Computed values

- diffusion of the pair of substitutional W and a vacancy on Al sites along the Σ5 (310)[001] symmetric tilt grain boundary in L12 Al3Sc: DFT-r2SCAN (remark: not checked against measurements) point-defect segregation energy from bulk Al$_{3}$Sc (negative if exothermic) -2.57 eV